Within r2SCAN+rVV10, a W atom (bonded to 6 F, and to O of the surface) of intact adsorbed WF6 on amorphous Al2O3 with 7.2 OH per nm² (coverage 0.90 per nm²) (remark: one small patch, and a learned potential made the glass; the surface is metastable, as it has a lower form; a bond of the surface opens) is found to have a shortest W–F bond length of 1.85 Å, a longest W–F bond length of 1.91 Å, a W–O bond length to the surface of 2.13 Å and a z − z(top heavy atom of the adsorbate-free surface) of 0.5 Å. Within r2SCAN+rVV10, a W atom (bonded to 6 F, and to O of the surface) of intact adsorbed WF6 on bare monoclinic HfO2(-111) (coverage 0.76 per nm²) (remark: at best metastable, as a reacted form is lower) is found to have a shortest W–F bond length of 1.85 Å, a longest W–F bond length of 2.14 Å, a W–O bond length to the surface of 1.83 Å and a z − z(top heavy atom of the adsorbate-free surface) of 1.7 Å.